First-principles data

r²SCAN on HSE06 geometries run on corundum (alumina), calcium-vacancy pair (CaAl–VO), charge 0, spin 1/2, about C1 symmetry, nucleus: Al with 5 O at 1.80 to 1.97 Å, 2.91 Å from the atom with the most spin (remark: the isotropic part lacks core polarization) finished: a_iso(²⁷Al) = 83.6 MHz, axial part b of the aluminum-27 hyperfine interaction (A∥ = A_iso + 2b) = 10.4 MHz
r²SCAN on HSE06 geometries run on aluminum nitride, silicon-vacancy pair (SiAl–VN), charge +1, spin 1/2, about Cs symmetry, nucleus: Al with 4 N at 1.87 to 1.92 Å, 3.09 Å from the atom with the most spin, mean of 2 alike (remark: the isotropic part lacks core polarization) finished: a_iso(²⁷Al) = 13.3 MHz, axial part b of the aluminum-27 hyperfine interaction (A∥ = A_iso + 2b) = 1.14 MHz